First-principles data

## OH-terminated α-cristobalite SiO2(101) with 4.9 single Si-OH groups per nm², band of the Si-O stretch of OH bonded to Si and Zr (one mode per cell) at the reacting site before the step Zr-O-H* + Hf(NMe2)4 → Zr-O-Hf(NMe2)3* + HNMe2 (earlier: ZrCl4 binds at O-H and loses Cl as HCl, then H2O replaces the grafted group's Cl with OH, releasing HCl (three times)), in-plane cell area of 1.6 nm²
r2SCAN+rVV10 results
remark: such values missed their lab check in r2SCAN+rVV10
harmonic normal-mode frequency: 859 cm^-1
harmonic frequency with H replaced by D: 861 cm^-1

## Ge(100)-(2×1) with the dangling bond of each dimer atom saturated by H, band of the umbrella of CH3 bonded to N (one mode per cell) at the reacting site after the step Ge-H* + Hf(NEtMe)4 → Ge-NEtMe* + HfH(NEtMe)3, in-plane cell area of 1.3 nm²
rev-vdW-DF2 results
remark: the product may have lower forms
harmonic normal-mode frequency: 1396 cm^-1

## hydroxylated monoclinic HfO2(-111), with 2.3 terminal OH and 2.3 bridging OH per nm², band of the bend of OH bonded to two Hf (the 3rd highest in wavenumber of 5 such; 2 modes per cell) at the reacting site after the step O-H* + TiCl4 → O-TiCl3* + HCl, 1.3 nm² cell
rev-vdW-DF2 results
remark: such values missed their lab check in r2SCAN+rVV10; the product may have lower forms
intensity-weighted band centre (harmonic): 927 cm^-1

## otherwise H-saturated Si(110) surface, band of the rock of GeH3 bonded to Ge (mixed with the motion of the slab's own bonds; one mode per cell) at the reacting site after the step Ge2H6(g) → Ge2H5* + H* (at two bonded surface atoms (bare Si and bare Si)), in-plane cell area of 1.3 nm²
rev-vdW-DF2 results
remark: the product may have lower forms
harmonic normal-mode frequency: 437 cm^-1

## InGaZnO4 (amorphous, surface OH: 6.9 nm⁻²), band of the antisymmetric C-H stretch of CH3 bonded to C (6 modes per cell) at the reacting site before the step O-SiH2(NHtBu)* + H2O → O-SiH2(OH)* + tBuNH2 (earlier: SiH2(NHtBu)2 binds at O-H and loses NHtBu as tBuNH2), in-plane cell area of 1.2 nm²
r2SCAN+rVV10 results
remark: such values missed their lab check in r2SCAN+rVV10; one small patch, and a learned potential made the glass
intensity-weighted band centre (harmonic): 3086 cm^-1
0→1 transition wavenumber (Morse oscillator estimate): 2956 cm^-1
harmonic frequency with H replaced by D: 2285 cm^-1

## pristine Ru(0001), gain peak (mostly the C-H stretch of CH bonded to two C and Ru) in the infrared difference spectrum (after less before, reacting groups only, field normal to the surface, 20 cm-1 line width) of the step RuCp2 → C10H9Ru* + H* (RuCp2 dissociates at a C-H bond of a ring), in-plane cell area of 1.0 nm²
r2SCAN+rVV10 results
remark: such values missed their lab check in r2SCAN+rVV10; the product may have lower forms
harmonic normal-mode frequency: 3232 cm^-1

## (0001) surface of β-Si3N4 bearing 6.0 NH2 and 6.0 NH per square nanometer, band of the rock of NH2 bonded to Si (the higher in wavenumber of 2 such; 4 modes per cell) at the reacting site after the step N-MoF5* + N2H4 → N-MoF4(NHNH2)* + HF (earlier: MoF6 binds at N-H and loses F as HF; one surface proton had also moved), in-plane cell area of 1.5 nm²
r2SCAN+rVV10 results
remark: such values missed their lab check in r2SCAN+rVV10; the product may have lower forms
intensity-weighted band centre (harmonic): 904 cm^-1
harmonic frequency with H replaced by D: 733 cm^-1

## alpha-Al2O3 (space group R-3c), C on Al's site next to Y on Al's site, charge +2, C1 symmetry, local vibrational mode: the 2nd highest of 3
RPBE at r2SCAN's lattice results
remark: its lab check passed, but had no case like this
mode frequency (harmonic): 1379 cm^-1

## wurtzite gallium nitride, F interstitial defect paired with In at the Ga position (F_i–In_Ga), charge -1, Cs symmetry, local vibrational mode: the 3rd highest of 7 found about its light atoms, mostly of atoms other than the defect's F
RPBE at r2SCAN's lattice results
remark: further local modes may be missing
mode frequency (harmonic): 784 cm^-1